Computed values

| formula | symmetry | theory | Debye temperature derived from elastic moduli [K] |
|---|---|---|---|
| Ni2 Pd1 Pt3 Si6 | Pmm2 | DFT-r2SCAN | 384.5 |